First-principles data

* open-framework Si (Si24) [Cmcm, orthorhombic], $\mathrm{Re_{Si}}$ defect (site 2 of 3), sublattice concentration 1/36: SevenNet-0 (machine-learned potential) substitution energy 1.2 eV
* La3ZnN [R-3c], (11-20) surface, 14.1 Å film: HSE06 work function 2.2 eV
* Zr$_{2}$MoSi$_{2}$ [P4/mbm, tetragonal], $\mathrm{C_{Si}}$ defect, sublattice concentration 1/12: PET-OMat-S (machine-learned potential) substitution energy 2.0 eV
* Ta$_{6}$WMo$_{5}$(001) surface [Immm, orthorhombic], 13.5 Å thick film: r2SCAN density of states within about 0.2 eV of the Fermi level 0.792 states/eV per atom
* W$_{2}$MoAl$_{3}$N$_{6}$ [P3m1, trigonal], $\mathrm{Vac_{N}}^{×}$ defect (site 4 of 6), supercell size: 48 atoms: r2SCAN density of states within about 0.4 eV of the Fermi level 0.264 states/eV per atom, spin polarisation near the Fermi level -7.01 %, largest spin moment on one atom 0.617 μB
* SrAl$_{2}$Te$_{4}$(101) surface [P4/nbm, tetragonal], 7.7 Å thick film: PBEsol calculated band gap 1.5 eV
* HgZn$_{2}$S$_{2}$Se(11$\bar{2}$0) surface [R3m, rhombohedral], 5.9 Å thick film: HSE06 surface energy 0.2 J/m2
* CdGa$_{4}$Bi$_{4}$S(010) surface [R3m, rhombohedral], 6.6 Å thick film: HISS calculated band gap 0.8 eV
* PdIn$_{2}$(111) surface [Fm$\bar{3}$m, cubic], 14.7 Å thick film: r2SCAN work function 4.2 eV
* Ta$_{4}$VMoC$_{4}$ [P$\bar{1}$, triclinic]: BLYP density of states within about 0.4 eV of the Fermi level 0.571 states/eV per atom
* Y$_{6}$PAs$_{5}$ [C2/m, monoclinic], $\mathrm{Ba_{Y}}$ defect (site 1 of 2), sublattice concentration 1/18: PBEsol substitution energy 2.4 eV
* NbRu5Al4 [P4/mmm], (110) surface, 6.4 Å film: HSE06 density of states within about 0.2 eV of the Fermi level 0.559 states/eV per atom
* Nb$_{3}$WS$_{8}$ [Cm, monoclinic]: HISS+SOC density of states within about 0.4 eV of the Fermi level 0.450 states/eV per atom
* Mg$_{4}$Pt$_{2}$GaGe [P$\bar{6}$m2, hexagonal]: PBEsol volume 18 Å³/atom
* Sr$_{2}$ZnNAs(010) surface [P2$_{1}$/m, monoclinic], 4.0 Å thick film: HSE06 ionization energy 3.3 eV
* HfTiN(001) surface [C2/m, monoclinic], 14.5 Å thick film: PBEsol density of states within about 0.2 eV of the Fermi level 0.832 states/eV per atom
* V$_{5}$Au [Cmmm, orthorhombic], $\mathrm{Va_{Au}}^{×}$ defect, 24-atom cell, Au-rich growth conditions: PET-MAD-S 1.6 (machine-learned potential) defect formation energy 2.1 eV
* Zr5Cu3 [P4/mmm], neutral Zr vacancy (site 1 of 3), 32-atom cell, Zr-rich: HSE06 (remark: doubtful: it includes the strain energy of another functional's geometry) defect formation energy 2.1 eV
* TiRuRhIn [F$\bar{4}$3m, cubic]: N12 density of states within about 0.2 eV of the Fermi level 0.157 states/eV per atom, mean Fermi velocity 3.239 10⁵ m/s
* CuIn$_{2}$PSe$_{2}$(100) surface [I$\bar{4}$m2, tetragonal], 10.3 Å thick film: r2SCAN surface energy 0.6 J/m2
* Sb$_{2}$Te$_{5}$ [C2/m, monoclinic], nanosheet, thickness of 2 layers: HISS+SOC electron affinity 4.4 eV
* Pb$_{4}$CdS$_{5}$(100) surface [Immm, orthorhombic], 8.2 Å thick film: HISS (remark: doubtful: the cells may differ in a second way, such as a distortion that only some of them made, so their differences needn't come from the stated change) electron affinity 3.0 eV
* BaIrRhB2 [I-4m2]: r2SCAN+SOC density of states within about 0.2 eV of the Fermi level 0.219 states/eV per atom
* LiZnBO$_{3}$ [P$\bar{1}$, triclinic], $\mathrm{Ga_{B}}$ defect (site 2 of 2), sublattice concentration 1/8: r2SCAN substitution energy 2.8 eV